{"formula": "Mn₂FeV₃O₈", "sg": "R3m, No. 160", "xc": "BEEF-vdW", "magnetic moment [Bohr magnetons per atom]": 0.07}
{"formula": "Zr₅TaN₆(131) slab", "sg": "C2/m, No. 12", "xc": "r2SCAN", "WF [eV]": 2.30}
{"formula": "PtTe₅", "sg": "P2/m, No. 10", "xc": "r2SCAN+rVV10", "bulk modulus B0 [GPa]": 42}
{"formula": "V₄CoNi₃Cu₄", "sg": "P2/m, No. 10", "xc": "r2SCAN", "V/N [A^3/atom]": 11.6}
{"formula": "Ba₄Ag₂SiSe", "sg": "P4/mmm, No. 123", "xc": "r2SCAN", "V/N [A^3/atom]": 32.7}
{"formula": "NaYSiO₄", "sg": "Pnma, No. 62", "xc": "HSE06", "formation energy per atom [eV atom⁻¹]": -3.09}
{"formula": "SiSe₂", "sg": "Fdd2, No. 43", "xc": "r2SCAN+D4", "crystal density [g/cm^3]": 3.71, "energy above the convex hull of competing phases [meV/atom]": 15, "experimental value": "SiSe2 (Ibam): density = 3.65 g/cm³"}
{"formula": "ZnTaNbO₆(010) slab", "sg": "C2/m, No. 12", "xc": "r2SCAN", "r2SCAN molecular adsorption energy of H₂ [eV]": -0.19}